{"compound": "RhNbSb", "space_group": "Pnma, #62", "system": "(101) surface plane", "method": "r²SCAN+rVV10", "surface formation energy [J/m2]": 1.48}
{"compound": "CuXeI", "space_group": "P4/nmm, #129", "system": "(203) surface plane", "method": "r²SCAN+D4", "surface formation energy [J/m2]": 0.10}
{"compound": "Sn2Ir2Cs", "space_group": "I4/mmm, #139", "system": "(001) surface plane", "method": "r2SCAN", "surface formation energy [J/m2]": 0.29}
{"compound": "V6C2N", "space_group": "P-31m, #162", "system": "(11-22) surface plane", "method": "r2SCAN", "surface formation energy [J/m2]": 3.07}
{"compound": "CeN2H2", "space_group": "P2_1/m, #11", "system": "(20-1) surface plane", "method": "r²SCAN+rVV10", "remark": "perhaps lowered by a distortion", "surface formation energy [J/m2]": 0.56}
{"compound": "beta-AlGaO3", "system": "(100) surface plane", "method": "r2SCAN", "surface formation energy [J/m2]": 0.84}
{"compound": "ScKSeS", "space_group": "P3m1, #156", "system": "(01-12) surface plane", "method": "r²SCAN+rVV10", "surface formation energy [J/m2]": 0.55}
{"compound": "tetragonal rutile tin(IV) oxide", "system": "(100) surface plane", "method": "r2SCAN", "surface formation energy [J/m2]": 1.46}
{"compound": "WAl", "space_group": "P4/nmm", "system": "(001) surface", "method": "PBE", "surface formation energy [J/m2]": 1.26}
{"compound": "CoFePr2Si6", "space_group": "Cm, #8", "system": "(112) surface plane, no spin", "method": "r2SCAN", "surface formation energy [J/m2]": 1.37}
{"compound": "Cu3Mg5Sb5", "space_group": "I-4m2, #119", "system": "(001) surface plane", "method": "r2SCAN", "surface formation energy [J/m2]": 0.44}
{"compound": "CsTaNbS4", "space_group": "Pmm2", "system": "(010) surface", "method": "r2SCAN", "surface formation energy [J/m2]": 0.30}
{"compound": "CdI2-type MgI2", "space_group": "P-3m1", "system": "(01-13) surface", "method": "r²SCAN+rVV10", "surface formation energy [J/m2]": 0.19}
{"compound": "BeCo", "space_group": "Pm-3m, #221", "system": "(210) surface plane, no spin", "method": "PBE", "surface formation energy [J/m2]": 2.93}
{"compound": "PtPdMg", "space_group": "Cmmm, #65", "system": "(201) surface plane", "method": "r2SCAN", "surface formation energy [J/m2]": 1.56}
{"compound": "Tl2K2OBr2", "space_group": "I4/mmm, #139", "system": "(105) surface plane", "method": "rev-vdW-DF2", "remark": "perhaps lowered by a distortion", "surface formation energy [J/m2]": 0.18}